Computed values

When the (100) face of nickel zinc germanide (Ni$_4$Zn$_3$Ge) (I4/mmm, tetragonal) (9.6 Å film) is calculated with DFT (PBEsol), the density of states N(E) averaged over approximately E$_F$ ± 0.2 eV is 0.538 states/eV per atom.
When a neutral nitrogen vacancy in barium beryllium nitride (BaBe$_2$N$_2$) (I4/mcm, tetragonal) (30-atom cell) is calculated with DFT (PBEsol), the calculated widest band gap in the vicinity of the Fermi level is 0.662 eV and the calculated E$_{LUMO}$ − E$_{HOMO}$ is 0.000 eV.
We ran DFT (PBEsol) on nickel gallium germanide (Ni$_2$GaGe$_2$) (Pmmn, orthorhombic) and found that its calculated band gap E$_g$ is 0.0 eV.
When a neutral titanium vacancy in V$_8$Ti$_2$GeSi$_5$ (P1, triclinic) (32-atom cell, from the pure elements) is calculated with DFT (LDA) (remark: doubtful: it includes the strain energy of another functional's geometry), the E$_f$ is 2.2 eV.